Simulation summary

* regular As-As bond with added NH near the interface of Al2O3 on As-terminated GaAs(001), 1.0 Å below the upper Al$_2$O$_3$/As-terminated GaAs(001) interface (interface 1), in the GaAs: HSE06 (remark: one site in one model; shallow levels aren't counted; a lower structure may be missing; the passivant doesn't stay bonded at the defect; includes a wider rearrangement of the stack) stable charge with the Fermi level at the VBM of GaAs -1 e, stable charge with the Fermi level at the CBM of GaAs -2 e
* amorphous Ga-Zn oxide (Ga:Zn = 5:1), O atom (neighbours Zn at 1.89 Å (which has 3 O), Ga at 1.91 Å (5 O), Ga at 1.94 Å (6 O)), defect-free, quenched sample 6: r2SCAN ΔSCF (remark: not checked against measurements; a learned potential made the glass) core-level O 1s binding-energy shift (relative to its element's mean in the defect-free film) -1.10 eV
* amorphous mixed oxide of indium, gallium and zinc in the atomic proportions 5:1:6, Zn atom (bonded to 4 O; 3.22 Å from the defect) at an O vacancy (charge 0; the missing O was bonded to 4 Zn; nearest metals Zn at 1.5 Å, Zn at 1.6 Å, Zn at 1.7 Å, Zn at 2.9 Å and Zn at 3.2 Å): LAK on r2SCAN geometries (remark: such values missed their lab check; a learned potential made the glass) quadrupole coupling C_Q of ⁶⁷Zn 24.0 MHz
* fluorinated (111)-oriented slab of bixbyite In$_2$O$_3$ with 3.4 × 10¹⁴ fluorine atoms per cm², ligand transfer F* + AlH(CH3)2 → H* + AlF(CH3)2, which hands H to a top In atom (originally bonded to 3 O and 3 F), surface unit cell of 1.78 nm²: transition-state theory on r2SCAN+rVV10 (remark: this method missed its lab check on barriers; a higher saddle may lie on the way; a lower path may exist; the barrier may be largely the molecule's release from another site; the products lie above the transition state; the reagent may bind far more strongly at the surface's O) log10 of the rate constant of crossing the barrier in s⁻¹ (from the adsorbed state, 150 °C) -1.3, log10 of the rate constant of crossing the barrier in s⁻¹ (from the adsorbed state, 250 °C) 1.6, log10 of the rate constant of crossing the barrier in s⁻¹ (from the adsorbed state, 350 °C) 3.5
* 4H-SiC(0001) with all other sites capped by H, reaction H(g) + CH3* → CH2* + H2(g) (abstraction by a radical) at a surface Si atom, next to an H-covered Si atom, in-plane cell area 0.98 nm²: rev-vdW-DF2//r2SCAN+rVV10 (remark: not checked against measurements) adsorption energy before reaction (negative if bound) -0.08 eV, reaction energy (from the separated reactants to the adsorbed products, before desorption) -0.28 eV, desorption energy of the gaseous product 0.04 eV
* Re_i in amorphous W$_{36}$Si$_{14}$N$_{50}$, geometry-optimized from the largest cavities, site average: PBEsol on r2SCAN geometries (remark: not checked against measurements; a learned potential made the glass; the glass settled further at some sites) solution energy (against bulk Re) 1.08 eV
* vapor-phase oxidative addition (OA) step CoH(PF$_3$)$_3$ + NH$_3$ → CoH$_2$(NH$_2$)(PF$_3$)$_3$: transition-state theory with Eckart tunneling on r2SCAN-D4//ωB97X-D3(BJ) (remark: the same calculation in ωB97M-V missed its lab check on rates; a lower saddle may exist; needs a change of spin, so may be far slower; may be far slower at low pressure; the pair may be trapped as a complex; a path in another spin may be far faster) log10 of the rate constant in cm³ molecule⁻¹ s⁻¹ (100 °C, quintet path, high-pressure limit) -61.2, log10 of the rate constant in cm³ molecule⁻¹ s⁻¹ (200 °C, quintet path, high-pressure limit) -50.8, log10 of the rate constant in cm³ molecule⁻¹ s⁻¹ (300 °C, quintet path, high-pressure limit) -44.0, log10 of the rate constant in cm³ molecule⁻¹ s⁻¹ (400 °C, quintet path, high-pressure limit) -39.2
* B1 MgO, Zr$_\text{Mg}$, q = +1, 1 unpaired spin, defect density 1e20 cm⁻³, without phonon-carrier scattering: PBEsol (partly with r2SCAN force constants) + T-matrix and Boltzmann transport (remark: the same calculation in r2SCAN missed its lab check on dopants that give free carriers; the defect's scattering is probably a little low; leaves out scattering by the defect's spin or reorientation; sensitive to a small gap between the defect's levels) reduction of the lattice thermal conductivity at 300 K 29 %, added thermal resistivity at 300 K 7.6 m K/kW